DFT results

According to r2SCAN meta-GGA, Fe6CoAu2 (Immm, No. 71) has a shear modulus μ of 59 GPa and a Young modulus of 159 GPa.

At the HSE06 hybrid DFT level, La3IrO6 (R-3) shows a calculated direct gap E_g^dir of 3.43 eV, a calculated E_g^SOC of 3.13 eV, a calculated density of 7.61 g/cm3 and an energy above the convex hull of competing phases of 61 meV per atom.

According to r2SCAN meta-GGA, La4Bi2O9 (P1, No. 1) has a calculated density of 6.22 g/cm3, an energy above the convex hull of competing phases of 96 meV per atom and a cohesive energy of the solid of 5.88 eV atom⁻¹.

At the r2SCAN meta-GGA level, TiNb2Co2NiSi3(0 1 1) surface (Pnma, No. 62) (spin-restricted) shows a surface energy γ of 2.67 J/m2.

At the r2SCAN meta-GGA level, CaSn2O4 (Imma, No. 74) shows a net magnetic moment μ of 0.00 μ_B/atom.

According to r2SCAN meta-GGA, Ba2SrMg2Cu2P4(10-14) surface (P-3m1, No. 164) has a surface energy γ of 0.77 J/m2.

According to r2SCAN meta-GGA, LiRhAl2 (Cmme, No. 67) has a K_0 of 127 GPa.

At the r2SCAN meta-GGA level, NiAl3Si2O10 (P-1, No. 2) shows a maximum local magnetic moment of 0.86 μB, a saturation magnetization of 0.00 T and an energy of the lowest non-ferromagnetic order relative to the ferromagnetic state of -4 meV per magnetic atom.

At the r2SCAN meta-GGA level, Tb2CdTe4 (Fd-3m, No. 227) shows a shear modulus μ of 15 GPa and a Young modulus of 40 GPa.

According to r2SCAN meta-GGA, PtHg (P4/mmm) (slab: large) has an E_ads(H) from r2SCAN of -0.45 eV, an E_ads(S) from r2SCAN of -1.18 eV and an E_ads(H) − E_ads(S) (r2SCAN) of 0.73 eV.

According to HSEsol, Cu12Hg5BeSn6Se18S6 (P1, No. 1) has a net magnetic moment μ of 0.00 μ_B/atom.

At the HSE06 hybrid DFT level, CdZn2As2 (P42/nmc) shows a calculated energy band gap of 0.73 eV.